Simulation summary

Calculations on W2V2TaSi10 [I4/mmm] with r2SCAN, for the best-conducting or the mean polarisation (remark: above a zero of ε1 at 1.17 eV that is too damped to count) yield a first plasmon energy E_p (best-conducting or mean polarisation) of 21.35 eV.